Calculated properties

At the PBEsol level, rhombohedral ScAgSSe in R3m, rhombohedral shows a formation energy of -1.18 eV/atom. At the M06-SX level, monoclinic Zn2SnSe2S2 in C2, monoclinic shows an average volume per atom of 23.8 Å3/atom. At the PBEsol level, cubic PtZnIn in F-43m, cubic shows a lowest optical phonon frequency at Γ (imaginary shown as negative) of 137.0 cm^-1 and an electron MFP at room temperature of 13.87 nm. At the r2SCAN-L level, orthorhombic VW3CN3 in Pmm2, orthorhombic shows a formation energy of -0.53 eV/atom.